Simulation summary

LDA run on cation-deficient wurtzite GaN with 4.17% of cation sites vacant to compensate Zr on 12.5% of cation sites, σ = 0, Ga₄₀Zr₆N₄₈ SQS (one configuration), lowest path found for P reversal of 48 f.u., no constraint on the path (remark: not checked against measurements) finished: polarization reversal barrier = 87.4 meV per formula unit
r2SCAN+rVV10 run on Y-substituted polar orthorhombic ZrO₂ with Y on 6.25% of cation sites and 1.56% of the O sites vacant to compensate it, (001) film, -3% biaxial strain, Zr₃₀Y₂O₆₃ SQS cell, homogeneous polarization switching via the tetragonal phase (remark: not checked against measurements) finished: polarization reversal barrier = 34.5 meV per formula unit, ΔE between final and initial polarization states, E_final − E_initial, with dopants kept on their original sites = 18.1 meV per formula unit, half the switched polarization along c = 56.5 μC/cm2